First-principles data

Al5Rh2 in P63/mmc was studied in AM05, where its density of electronic states g(E) within roughly 0.4 eV on either side of the Fermi level equals 0.177 states/eV per atom. As(Ge) (6-fold site) in hafnium digermanide in C2/c (sublattice concentration 1/20) was studied in GAM, where its density of electronic states g(E) within roughly 0.4 eV on either side of the Fermi level equals 0.350 states/eV per atom.